Calculated properties

crystal	space group	theory	result
C1 N1 Ti6	P-31c, #163	DFT (r2SCAN)	wavelength of the reflectance dip 390 nm; reflectivity at the dip 43 %
B7 Ni1 Y3	Cmcm, #63	DFT (r2SCAN)	volume-specific absorption cross-section σ_abs/V of a small sphere in H₂O (400–700 nm) 14 μm²/μm³; volume-specific absorption cross-section σ_abs/V of a small sphere in H₂O (700–1350 nm) 8.6 μm²/μm³
γ-indium sulfide	-	r2SCAN+rVV10	bulk modulus divided by modulus of rigidity 1.92; longitudinal elastic wave velocity (v_l) 3.80 km s⁻¹; v_t 2.11 km s⁻¹; mean sound velocity v_m 2.35 km s⁻¹; θ_D 247 K; lower limit of lattice thermal conductivity 0.56 W/m-K
KCuI2Br6	P-1	r2SCAN+rVV10	ΔE(VB1–VB2) 0.06 eV
CaPdAu5	I-4m2	DFT (r2SCAN)	density of states at the Fermi level 0.30 per eV per atom
Al11 Y1	I41/amd, #141	DFT (r2SCAN)	mean Bader basin volume V_Bader of Y 17.9 Å³; mean Bader basin volume V_Bader of Al 17.7 Å³
NaLiTl2Cl8	I-4	r2SCAN+rVV10	conduction-band density-of-states effective mass 0.52 m_e; N_c at 300 K 9.5e+18 cm⁻³; energy difference between the first and second conduction bands 0.98 eV; m_h 4.7 m_e; valence-band density-of-states effective mass 11 m_e; N_v at 300 K 9.4e+20 cm⁻³
Cu1 Pu1 Rb1 Se2 Te1	P21/m, #11	r2SCAN+rVV10	magnitude of the Pu spin magnetic moment with spin-orbit coupling 4.20 μ_B; spin contribution to the total magnetic moment with SOC 4.06 μB per formula unit
Cl2 F1 La2 N1	Ibam, #72	hybrid DFT (HSE06)	computed bandgap 3.74 eV
Mg1 Ti3	P-6m2, #187	DFT (r2SCAN)	imaginary part of the interband dielectric function at 3 eV 16; imaginary part of the interband dielectric function at 5 eV 5.6
Co2 La8 S1	C2/m, #12	DFT (r2SCAN)	magnitude of C_Q(S) 2.05 MHz; highest pure quadrupole resonance frequency of sulfur 1.05 MHz
La4CN	P2/m	r2SCAN+rVV10	ΔH_f -0.65 eV/atom
LiLuCl4	P2/c	r2SCAN+rVV10	lutetium 5d occupation number per atom 1.7; lutetium 4f occupation number per atom 14; mean energy of the filled lutetium 4f states measured from the valence band edge -2.83 eV; chlorine 3p occupation number per atom 5.5; mean energy of the filled chlorine 3p states measured from the valence band edge -1.51 eV
Ca1 Co4 Si6	I-42m, #121	DFT (r2SCAN)	CIE 1976 lightness 74; a* (CIELAB colour) 1; b* coordinate in CIELAB colour space -3; CIE 1976 a,b chroma 3
As2 Mn1 V1	P-3m1, #164	DFT (r2SCAN)	magnetic moment per atom 1.08 Bohr magnetons per atom
α-zirconium molybdate	-	hybrid DFT (HSE06)	computed smallest direct band-gap energy E_g,dir 4.58 eV; bandgap calculated with spin–orbit coupling (SOC) 4.45 eV
Au4 Ir3 La8 Rh1	R-3m, #166	DFT (r2SCAN)	iridium 5d occupation number per atom 8.1; centroid of the occupied Ir 5d PDOS (E_F = 0) -2.51 eV; gold 5d occupation number per atom 9.6; centroid of the occupied Au 5d PDOS (E_F = 0) -4.92 eV
Li4Ge3SiO10	P1	DFT (r2SCAN)	hole mass 18° off the bc-plane normal 6.6 m_e; m_h* (18° from c) 8.0 m_e; hole effective mass at 6° from the b axis 43 m_e
Li1 Na3 O8 Pb3	R-3m, #166	DFT (r2SCAN)	r2SCAN gap without SOC 1.25 eV
Ag5 Al2	P-1, #2	DFT (r2SCAN)	mean Bader basin volume V_Bader of Ag 18.5 Å³; mean Bader basin volume V_Bader of Al 11.8 Å³
Al4 Au1 Ni1 Y2	Amm2, #38	DFT (r2SCAN)	volume-specific absorption cross-section σ_abs/V of a small sphere in H₂O (400–700 nm) 14 μm²/μm³; volume-specific absorption cross-section σ_abs/V of a small sphere in H₂O (700–1350 nm) 3.6 μm²/μm³
cerium tantalate	I41/a, #88	hybrid DFT (HSE06)	computed bandgap 3.80 eV
Ag2 Cr1 O5	C2/c, #15	DFT (r2SCAN)	shear modulus 18.6 GPa; Young modulus 50.8 GPa; Poisson ratio 0.36; mass density 5.14 g cm⁻³; incompressibility K 54.6 GPa; universal anisotropy index A^U 3.1
As4 La2 Ni3 Pt1	P-4m2, #115	DFT (r2SCAN)	centroid of the occupied Pt 5d PDOS (E_F = 0) -3.82 eV; arsenic 4s occupation number per atom 1.6; centroid of the occupied As 4s PDOS (E_F = 0) -11.76 eV; arsenic 4p occupation number per atom 3.6; centroid of the occupied As 4p PDOS (E_F = 0) -4.18 eV
Ag2 Ca1 F6 Mg1	P21/c, #14	r2SCAN shifted to the HSE06 gap	static refractive index n(0) 1.56; optical dielectric constant 2.45; 589 nm refractive index 1.58; birefringence in the long-wavelength limit 0.003; birefringence at a wavelength of 589 nm 0.003; Abbe number 63
Au2 Ca5 Cu1	Pbam, #55	DFT (r2SCAN)	real part of the dielectric function at 633 nm -12; imaginary part of the dielectric function at 633 nm 10
Ag2 Cl8 Ir1 Na1	P2/m, #10	hybrid DFT (HSE06)	computed bandgap 0.00 eV
C10H5F3N4S	P-1, #2	r2SCAN+rVV10	electron mass 21° off the [101] direction 2.6 m_e; electron mass 3° off the [10−1] direction 3.9 m_e; conduction-band effective mass 4° off the ac-plane normal 34 m_e
Cu1 Fr1 Pa1 Se3	Cmcm, #63	r2SCAN+rVV10	effective hole mass parallel to a 27 m_e
Sr2Pt3Al8	P42/nmc	DFT (r2SCAN)	Pt–Al nearest-neighbor distance 2.53 Å; Sr–Al nearest-neighbor distance 3.14 Å
Au3Sn2Ge2	C2/m	DFT (r2SCAN)	gold 5d occupation number per atom 9.6; centroid of the occupied Au 5d PDOS (E_F = 0) -4.95 eV; tin 5s occupation number per atom 1.8; centroid of the occupied Sn 5s PDOS (E_F = 0) -6.80 eV; tin 5p occupation number per atom 2.3; centroid of the occupied Sn 5p PDOS (E_F = 0) -3.50 eV
C13H12CuN2O8	P-1, #2	r2SCAN+rVV10	ΔH_f -0.50 eV/atom